DFT results

We ran RPBE on r²SCAN+rVV10 geometries on isolated Ru atom on defective free-standing ML 1T-HfS2 (one V_S, upper S sublayer) (remark: not checked against measurements; assumes that the spin changes freely) and found that its E_a for penetration of the sheet from above, from the landing site is 1.60 eV and its out-of-plane diffusion barrier across the sheet from the bottom side, from the landing site is 2.08 eV.
When one Zr adatom on free-standing graphene with an alternating N,O rim-substituted divacancy (4 substituted sites) is calculated with r²SCAN+rVV10 (remark: not checked against measurements; a trap on the path costs more to leave; assumes that the spin changes freely; leaving the opening costs more), the permeation barrier across the sheet, referenced to the landing site is 2.62 eV.
We ran rev-vdW-DF2 on r²SCAN+rVV10 geometries on single Fe atom on freestanding graphene with a divacancy whose 4 edge carbons each bind a single H (remark: not checked against measurements) and found that its permeation barrier across the sheet, referenced to the landing site is 0.57 eV and its penetration barrier through the sheet from the most stable site is 0.76 eV.
We ran rev-vdW-DF2 on r²SCAN+rVV10 geometries on Ir single atom on defective free-standing 1H-MoS2 monolayer with a four-atom vacancy (1 Mo + 3 neighbouring S) cut from the upper side (remark: not checked against measurements; the top is a crossing of two electronic states; leaving the opening costs more) and found that its E_a for penetration of the sheet from above, from the landing site is 0.01 eV and its out-of-plane diffusion barrier across the sheet from the bottom side, from the landing site is 0.04 eV.
We ran r²SCAN+rVV10 on one Al adatom on freestanding monolayer h-BN with a single V_B, in-plane lattice expanded by 4% biaxially (remark: not checked against measurements; the atom falls into the opening, which then holds it; leaving the opening costs more) and found that its permeation barrier across the sheet, referenced to the landing site is 0.00 eV.
When single Li atom on free-standing ML 1H-WSe2 with an in-plane Se divacancy, both vacancies in the top face at adjacent sites is calculated with RPBE on r²SCAN+rVV10 geometries (remark: not checked against measurements), the E_a for penetration of the sheet from above, from the landing site is 3.86 eV and the out-of-plane diffusion barrier across the sheet from the bottom side, from the landing site is 3.41 eV.
We ran RPBE on r²SCAN+rVV10 geometries on one Pt atom on free-standing pristine monolayer 1H-WSe2 (remark: not checked against measurements) and found that its permeation barrier across the sheet, referenced to the landing site is 3.05 eV.
When Pt (single atom) / free-standing pristine 1L 1T-ZrS2 is calculated with HSE06+rVV10 on r²SCAN+rVV10 geometries (remark: not checked against measurements; may not be converged), the permeation barrier across the sheet, referenced to the landing site is 2.36 eV.
We ran rev-vdW-DF2 on r²SCAN+rVV10 geometries on isolated Fe atom on free-standing monolayer h-BN with a four-atom hole (one N and its 3 neighbours) passivated by one H on each of its 6 rim atoms (remark: not checked against measurements) and found that its permeation barrier across the sheet, referenced to the landing site is 0.67 eV.
When single Cu atom on freestanding pristine monolayer 1H-NbS2 is calculated with rev-vdW-DF2 (remark: not checked against measurements), the permeation barrier across the sheet, referenced to the landing site is 2.95 eV.
When single Na atom on freestanding pristine monolayer 1H-MoS2 is calculated with rev-vdW-DF2 on r²SCAN+rVV10 geometries (remark: not checked against measurements), the permeation barrier across the sheet, referenced to the landing site is 7.98 eV.
When single Y atom on free-standing ML 1H-MoS2 with an in-plane S divacancy, both vacancies in the top face at adjacent sites is calculated with rev-vdW-DF2 on r²SCAN+rVV10 geometries (remark: not checked against measurements; the top is a crossing of two electronic states), the E_a for penetration of the sheet from above, from the landing site is 4.91 eV and the out-of-plane diffusion barrier across the sheet from the bottom side, from the landing site is 3.08 eV.